{"formula": "ZrRhAu2", "sg": "I4/mmm", "xc": "r²SCAN", "V/N [Å³/atom]": 17.0}